Calculated properties

Na2GeO3 (Cmc2_1, orthorhombic) | r²SCAN+U | density: 3.35 g/cm³ | energy above competing phases: -60 meV/atom [measured: density 3.31 g/cm³ (295 K)]
NaNi2AlO6 (P2/m) | r²SCAN+rVV10 | density: 3.96 g/cm³ | cohesive energy: 4.94 eV/atom